formula & symmetry & system & theory & remark & mean electron effective mass [m_e] \\
\hline
MnO2 & P42nm & -3% biaxial strain in the (001) plane & PBE & doubtful & 1.18 \\
gallium(II) telluride (GaTe) & - & sheet & rev-vdW-DF2 & - & 0.28 \\
cesium bismuth zirconium oxide (CsBiZr$_{2}$O$_{6}$) & P4/mmm & - & PBE & - & 0.38 \\
gallium bromide (Ga$_{4}$Br$_{7}$) & R$\bar{3}$m & +1.5% biaxial (0001) strain at constant perpendicular cell length & PBEsol & - & 0.50 \\
AlS & P63mc & on the lattice of GaS & r²SCAN+D3(BJ)-ATM & - & 0.56 \\
ordered Ti$_{0.5}$Zr$_{0.5}$O$_{2}$ & R$\bar{3}$m & - & PBEsol & - & 0.92 \\
Ga$_{3}$Al$_{3}$As$_{5}$Sb & Cm & - & PBE & - & 0.05 \\
ordered PbZr$_{0.5}$Hf$_{0.5}$O$_{3}$ & Pmm2 & - & PBEsol & - & 0.32 \\